Calculated properties

We ran r2SCAN on ordered Na0.5Li0.5NiO2 (space group P-1) and found that its mean distance from Li to its 6 nearest neighbours is 2.223 Å.
When GeSiSn (space group P-3m1) (+4.5% equibiaxial strain in (0001)) is calculated with PBEsol, the density of states within about 0.2 eV of the Fermi level is 0.082 states/eV per atom, the energy relative to the unstrained cell is 40.40 meV/atom and the mean in-plane stress, positive in tension is 5.292 GPa.